DFT results

In₃AgAu₂Y₂Ca in Imm2 was studied in PET-MAD-S 1.6 (machine-learned potential), where its transverse acoustic velocity vT in polycrystalline form equals 1.847 km s⁻¹ and its Debye temperature from elastic constants equals 216.2 K.
WMnPb₂O₆ in P2₁/c was studied in r2SCAN (remark: not the ground state), where its transverse acoustic velocity vT in polycrystalline form equals 1.922 km s⁻¹ and its Debye temperature from elastic constants equals 273.8 K.
Within MACE-MPA-0 (machine-learned potential), AlTlCu₂Se₄ in Ama2 is found to have a transverse acoustic velocity vT in polycrystalline form of 1.701 km s⁻¹ and a Debye temperature from elastic constants of 196.1 K.
SnGe in Pmma was studied in PBEsol, where its transverse acoustic velocity vT in polycrystalline form equals 2.236 km s⁻¹ and its Debye temperature from elastic constants equals 242.5 K.